According to G₀W₀@r2SCAN, before the exciton, strontium bismuth titanate (SrBi4Ti4O15) (Cmc2_1) has a theoretical band gap by G0W0, before the exciton of 4.33 eV.
According to HSEsol, of the electrons alone, at long wavelengths, ZnCd3Te4 (P-43m) has a birefringence of 0.000 and a refractive index of 2.702.
At the HSE06, on the structure from r2SCAN+rVV10, of the electrons alone, at long wavelengths level, GaCdAsS (R3m) shows a birefringence in HSE06 of 0.122 and a refractive index in HSE06 of 2.787.
At the Meep, on r2SCAN+U with the gap of HSE06 level, W2Cu3O9 (Pnma) shows a wire-grid extinction ratio at 193 nm of 12.0 dB and a wire-grid transmittance at 193 nm of 47 %.
According to r2SCAN+rVV10, AlInCu2Se4 (I-4) has a density-of-states mass of the electrons of 0.11 mₑ, a density-of-states mass of the holes of 2.46 mₑ, an electrons' least distance to the next band, among the states near their edge of 1.41 eV, an electron mass in the lightest direction of 0.11 mₑ, an electron mass in the heaviest direction of 0.13 mₑ and a distance from the electrons' edge to the other spin's of 0.00 eV.
At the DFT (r2SCAN) level, Pd2Li2Ge (R-3m) shows a volume of 13.8 Å³/atom.
At the hybrid DFT (HSE06) level, HfK2Te3 (C2/m) shows a theoretical band gap of 2.03 eV.
According to DFT (r2SCAN), Ti2Zn3O7 (Cmc2_1) has an energy of formation of -2.43 eV/atom.
According to DFT (r2SCAN), the (01-11) face of gadolinium oxyselenide (Gd2O2Se) (P-3m1) has an ionization energy of 4.86 eV.
At the DFT (PBEsol) level, Zn2Hg2TeS3 (C2) (temperature: 300) shows a lattice thermal conductivity along c at 300 K by the Boltzmann equation in PBEsol of 1.17 W/(m K).
According to DFT (r2SCAN), cadmium diarsenide (CdAs2) (Pna2_1) has an energy of formation of -0.15 eV/atom. Experimentally, CdAs2 (tetragonal, I4122) has a formation enthalpy of -17.5 kJ/mol, or -0.0605 eV/atom (298 K).
According to hybrid DFT (HSE06), InZn3CuS5 (P1) has a lattice thermal conductivity in its best direction at 300 K by the Boltzmann equation in HSE06 of 12.57 W/(m K).
According to DFT (r2SCAN), ScCrB2O6 (R-3) has a free path beyond which half of the heat is carried at 300 K by the Boltzmann equation in r2SCAN of 52.1 nm and a share of the heat-carrying phonons' scattering that is by four-phonon collisions at 300 K by the Boltzmann equation in r2SCAN of 3.2 %.
According to r2SCAN+rVV10, Ag2GeTe2Se (Imm2) has a bulk modulus of 50 GPa.
At the DFT (r2SCAN) level, a (211)-oriented In6Ba4O13 surface (Iba2) shows a surface energy of 0.98 J/m2.
At the DFT (r2SCAN) level, KV2I6 (P-31m) shows a density of 4.20 g/cm³, an energy above competing phases of 20 meV/atom, a cohesive energy of 2.94 eV/atom and a states at Fermi level of 0.56 per eV per atom.